α-calcium was studied in DFT (PBEsol), where its second-order elastic constant C44 equals 14.26 GPa, its ν_H equals 0.301, its longitudinal acoustic velocity (polycrystalline average) equals 4.235 km s⁻¹, its polycrystalline transverse sound velocity equals 2.260 km s⁻¹ and its Debye temperature derived from elastic moduli equals 218.6 K. Experimentally, it has a C44 of 16 GPa, a Poisson's ratio of 0.31 (fcc, polycrystal, derived from measured elastic moduli), a longitudinal speed of sound of 4180 m/s, or 4.18 km/s (α (Cu type, fcc)), a transverse speed of sound of 2210 m/s (fcc (A1), 348 K) and a Debye temperature of 239 K (calorimetric).

LaBiAl2O6 in R3 was studied in PET-OMat-S (machine-learned potential), where its second-order elastic constant C44 equals 86.85 GPa, its ν_H equals 0.246, its longitudinal acoustic velocity (polycrystalline average) equals 6.188 km s⁻¹, its polycrystalline transverse sound velocity equals 3.589 km s⁻¹ and its Debye temperature derived from elastic moduli equals 530.0 K.

Within PET-OMat-S (machine-learned potential), NiTi4P in P4/mcc, #124 is found to have a second-order elastic constant C44 of 64.55 GPa, a ν_H of 0.329, a longitudinal acoustic velocity (polycrystalline average) of 6.388 km s⁻¹, a polycrystalline transverse sound velocity of 3.226 km s⁻¹ and a Debye temperature derived from elastic moduli of 439.3 K.

Within PET-OMat-S (machine-learned potential), PdCo3 in P-6m2, #187 is found to have a second-order elastic constant C44 of 69.31 GPa, a ν_H of 0.301, a longitudinal acoustic velocity (polycrystalline average) of 5.455 km s⁻¹, a polycrystalline transverse sound velocity of 2.909 km s⁻¹ and a Debye temperature derived from elastic moduli of 420.9 K.

Within MACE-MPA-0 (machine-learned potential), ordered AlP0.75As0.25 in R3m, #160 is found to have a second-order elastic constant C44 of 36.98 GPa, a ν_H of 0.305, a theoretical Vickers hardness (H_v, empirical model) of 6.334 GPa, a longitudinal acoustic velocity (polycrystalline average) of 7.459 km s⁻¹, a polycrystalline transverse sound velocity of 3.950 km s⁻¹ and a Debye temperature derived from elastic moduli of 474.2 K.

NbLi2AsO6 in R3, #146 was studied in SevenNet-0 (machine-learned potential), where its second-order elastic constant C44 equals 9.26 GPa, its ν_H equals 0.339, its longitudinal acoustic velocity (polycrystalline average) equals 5.016 km s⁻¹, its polycrystalline transverse sound velocity equals 2.473 km s⁻¹ and its Debye temperature derived from elastic moduli equals 372.9 K.

Ta6CN2 in P312, #149 was studied in PET-OMAD-S (machine-learned potential), where its second-order elastic constant C44 equals 155.4 GPa.

Within SevenNet-0 (machine-learned potential), ordered Ga0.5Al0.5Sb in R3m, #160 is found to have a second-order elastic constant C44 of 15.67 GPa, a ν_H of 0.335, a theoretical Vickers hardness (H_v, empirical model) of 2.541 GPa, a longitudinal acoustic velocity (polycrystalline average) of 3.804 km s⁻¹, a polycrystalline transverse sound velocity of 1.897 km s⁻¹ and a Debye temperature derived from elastic moduli of 203.5 K. Experiment gives Ga0.5Al0.5Sb (alloy, F-43m) a Knoop hardness of 335 kgf/mm² (polycrystal).

Within MACE-MPA-0 (machine-learned potential), CuCo2Ni in P4/mmm is found to have a second-order elastic constant C44 of 123.5 GPa, a ν_H of 0.291, a longitudinal acoustic velocity (polycrystalline average) of 5.924 km s⁻¹, a polycrystalline transverse sound velocity of 3.216 km s⁻¹ and a Debye temperature derived from elastic moduli of 477.1 K.

Within GFN1-xTB (tight binding), HfV4CN4 in R3m, #160 (remark: doubtful: it relaxed to a cell whose proportions differ from the given one's by over 8%) is found to have a second-order elastic constant C44 of 88.38 GPa, a ν_H of 0.289, a longitudinal acoustic velocity (polycrystalline average) of 6.099 km s⁻¹, a polycrystalline transverse sound velocity of 3.321 km s⁻¹ and a Debye temperature derived from elastic moduli of 537.1 K.

Hf2SeSCl4 in P4/mmm, #123 was studied in PET-MAD-S 1.6 (machine-learned potential), where its second-order elastic constant C44 equals 22.04 GPa.

Within DFT (r2SCAN), BaSrBiCl in P4/mmm is found to have a second-order elastic constant C44 of 10.54 GPa, a ν_H of 0.246, a longitudinal acoustic velocity (polycrystalline average) of 3.203 km s⁻¹, a polycrystalline transverse sound velocity of 1.858 km s⁻¹ and a Debye temperature derived from elastic moduli of 182.0 K.

Within PET-MAD-S 1.6+D3(BJ) (machine-learned potential), PtTiRb4Br12 in P-3m1, #164 is found to have a second-order elastic constant C44 of 2.33 GPa and a ν_H of 0.315.

Within PET-OMat-S+D3(BJ) (machine-learned potential), ordered W0.5Mo0.5STe in P-6m2, #187 is found to have a second-order elastic constant C44 of 21.05 GPa and a ν_H of 0.233.

ZnPbTe2 in R-3m, #166 was studied in PET-OMAD-S (machine-learned potential), where its second-order elastic constant C44 equals 21.29 GPa, its ν_H equals 0.339, its longitudinal acoustic velocity (polycrystalline average) equals 3.031 km s⁻¹, its polycrystalline transverse sound velocity equals 1.495 km s⁻¹ and its Debye temperature derived from elastic moduli equals 165.5 K.

ordered Cd0.5Zn0.5Te in P3m1, #156 was studied in PET-MAD-S 1.6 (machine-learned potential), where its second-order elastic constant C44 equals 10.07 GPa, its ν_H equals 0.348, its longitudinal acoustic velocity (polycrystalline average) equals 3.260 km s⁻¹, its polycrystalline transverse sound velocity equals 1.574 km s⁻¹ and its Debye temperature derived from elastic moduli equals 166.3 K.